DD-r2SCAN predicts that the Mn_Ga-Li_i associate in gallium nitride (most stable configuration of each charge state) (remark: the pair may not be bound; not checked against measurements) has a trap level Et − Ev (2+/+) of 0.69 eV, a linear pressure coefficient of ε(+2/+1) − E_VBM of 5 meV/GPa and a pressure coefficient of the energy separation from the (+2/+1) level up to the CBM of 33 meV/GPa.
r2SCAN with HSE06 band edges gives a Se_O center in rhombohedral PZT 50/50 (#160) (Wyckoff 9b, coordination shell 1 × Ti and 1 × Zr, mean distance 2.05 Å) (remark: a lower state may be missing; an unsure finite-size correction; the host's gap is unsure) a trap level Et − Ev (6+/0) of 1.28 eV and a trap depth Ec − Et (6+/0) of 2.59 eV.
hybrid DFT (HSE06) gives the V_Si-H_i associate in 4H-silicon carbide (at the h site of Si, total magnetic moment 1 μ_B for q = 0 and 2 μ_B for q = -1) (remark: may be a broken-symmetry spin state; the spin is unsure) a trap level Et − Ev (0/-) of 1.45 eV and a trap depth Ec − Et (0/-) of 1.69 eV.
PBEsol on r2SCAN geometries predicts that an extra Ru atom in amorphous Ge2As3Se5 (mean over cells' lowest sites) (remark: not checked against measurements; a learned potential made the glass; the guest binds to a flaw of the glass in some cells) has a trap level Et − Ev (+/0) of 0.07 eV.
G0W0 from r2SCAN + r2SCAN relaxation energies predicts that Re on Al's site in YAG (Y3Al5O12) (Ia-3d) (on the 16a site with 6 O neighbours at a mean 1.92 Å) (remark: spin-orbit coupling matters here, and is left out; less sure for a partly filled d or f shell; a charge may not be stable; the host's gap may be too narrow; not converged with the cell's size; not checked against measurements) has a trap level Et − Ev (-/2-) of 6.23 eV.
r2SCAN with HSE06 band edges gives Rh on Al's site in InAl3As4 (P-43m) (an ordered alloy) (remark: less sure for a partly filled d or f shell; may be too deep) a trap level Et − Ev (0/-) of 1.20 eV, a trap depth Ec − Et (0/-) of 0.95 eV, a trap level Et − Ev (-/2-) of 1.84 eV and a trap depth Ec − Et (-/2-) of 0.31 eV.
hybrid DFT (HSE06) gives the Al_Ge-F_i associate in germanium (most stable configuration of each charge state) a trap level Et − Ev (0/2-) of 0.59 eV, a linear pressure coefficient of ε(0/-2) − E_VBM of -22 meV/GPa and a pressure coefficient of the energy separation from the (0/-2) level up to the CBM of 74 meV/GPa.
r2SCAN with HSE06 band edges predicts that a Mg_Si center in zircon (ZrSiO4) (remark: the host's gap may be too narrow; the carriers probably lie mostly on the host's atoms) has a trap level Et − Ev (2+/+) of 1.07 eV and a trap depth Ec − Et (2+/+) of 5.38 eV.
rev-vdW-DF2 gives Mn_Mo–H_ad complex in free-standing monolayer 2H-MoSe2 (remark: the same atoms are lower as another defect; such values missed their lab check) a trap level Et − Ev (0/-) of 1.15 eV, a trap depth Ec − Et (0/-) of 0.34 eV and a defect level ε(0/-1) with respect to the vacuum level of -4.38 eV.
hybrid DFT (HSE06) predicts that interstitial Ni in Al4Sb3As (P-43m) (an ordered alloy) (remark: a lower state may be missing; spin-orbit coupling matters here, and is left out; less sure for a partly filled d or f shell; this method missed its lab check) has a trap level Et − Ev (+/0) of 0.75 eV and a trap depth Ec − Et (+/0) of 0.68 eV.
DD-r2SCAN predicts that the Si_Al-Zr_Al associate in alpha-alumina (#167) (most stable configuration of each charge state) (remark: the pair may not be bound; its two charges lie on unlike sites or axes; not checked against measurements) has a trap level Et − Ev (2+/0) of 6.67 eV, a linear pressure coefficient of ε(+2/0) − E_VBM of 27 meV/GPa and a pressure coefficient of the energy separation from the (+2/0) level up to the CBM of 24 meV/GPa.
dielectric-dependent range-separated hybrid r2SCAN predicts that h-BN (monolayer, free-standing), defect: Hf_N (remark: the same atoms are lower as another defect; such values missed their lab check) has a trap level Et − Ev (+/0) of 2.62 eV, a defect level ε(+1/0) with respect to the vacuum level of -5.23 eV, a trap level Et − Ev (0/-) of 5.25 eV and a defect level ε(0/-1) with respect to the vacuum level of -2.60 eV.